DFT results

Formula; Symmetry; System; Method; Remark; Surface energy γ [J/m^2]
ScCo4Ge6; I-42m; (110) surface, no spin; DFT (r2SCAN); -; 1.3
Ti5In4Al(105) surface; P4/mmm; -; DFT (PBEsol); -; 1.5
cubic double perovskite Ba2ScOsO6(100) surface; -; -; DFT (r2SCAN); may be polar; 1.3
MgScAlO4(11-20) surface; R3m; -; DFT (r2SCAN); -; 1.4
RbLiCd3S4; Cm; (100) surface; DFT (r2SCAN); -; 0.4
KCu2S3(131) surface; Cmcm; -; DFT (r2SCAN); -; 0.3
C14S4F8(20-3) surface; P21/c; -; r²SCAN+D4; -; 0.1
PZT 20/80(010) surface; Cmm2; -; r²SCAN+rVV10; -; 1.4
MnGa6(010) surface; P21/m; -; DFT (r2SCAN); perhaps lowered by a distortion; 0.8
VRh8(110) surface; I4/mmm; -; DFT (r2SCAN); -; 2.5
chalcopyrite ZnGeSb2; I-42d; (100) surface; r²SCAN+rVV10; -; 0.7
Fe5Ir3(201) surface; Cmmm; -; DFT (r2SCAN); -; 2.7
TaNb3Ni2(021) surface; Fmm2; spin-paired calculation; DFT (r2SCAN); -; 2.7
CuBeGaSe3; Cm; (51-2) surface; r²SCAN+rVV10; -; 0.6
Ca2HgAs2; Cmc21; (021) surface; r²SCAN+rVV10; perhaps lowered by a distortion; 0.9
V3Zn2N(210) surface; P4132; -; DFT (r2SCAN); -; 2.7